Q: What does PBEsol give for Ba2SrCaSe3S [P1]?
A: The electron band mass is 0.39 mₑ.

Task: estimate the PET-OMAD-S+D3(BJ) (machine-learned potential) result for gallium-site germanium in GaAl3N4 [P21, #4] (1 in 4).
Answer: ΔE_sub 0.99 eV

Q: What does r2SCAN give for Pd substituting for Pt (4-fold site) in Y2Pt3AuAl4 [P-4m2] (1 in 12)?
A: The average DOS within approximately ±0.4 eV of the Fermi level is 0.551 states/eV per atom.

Q: What does LDA give for In substituting for Ge (next to 1 Al and 3 Ge) in AlGeP [P3m1] (1 in 8)?
A: The computed highest occupied to lowest unoccupied eigenvalue gap is 0.000 eV.

Q: What does HSE06 give for a (100)-oriented surface of cobalt monosilicide (CoSi) [Pnma, #62] (7.9 Å film)?
A: The workfunction is 5.00 eV.
Experiment gives CoSi (P213) a work function of 4.87 eV (polycrystal).

Task: estimate the HSE06 result for lithium-site lead in lithium yttrium tungstate (LiYW2O8) [P2/c, #13] (1 in 4).
Answer: computed widest band gap in the vicinity of the Fermi level 3.240 eV, computed highest occupied to lowest unoccupied eigenvalue gap 0.000 eV, total spin magnetic moment of the cell 1 μB and max. atomic spin moment ms 0.186 μB

Task: estimate the r2SCAN result for a (110) surface slab of V2Ga (about 11 Å thick, with Al for the outermost Ga).
Answer: total magnetic moment per atom 0.39 μB/atom

Task: estimate the optPBE-vdW result for the (11-20) surface of CoAuSn6 [R-3] (12.6 Å film).
Answer: average DOS within approximately ±0.2 eV of the Fermi level 0.524 states/eV per atom